First-principles data

At the r2SCAN+D3(BJ) level, Hg$_3$Zn$_2$Te$_5$ (#119) (uniaxially strained by +2.4% along [001], zero transverse strain) shows an E$_{strain}$ of 3.371 meV/atom and a uniaxial normal stress (compression negative) of 1.394 GPa.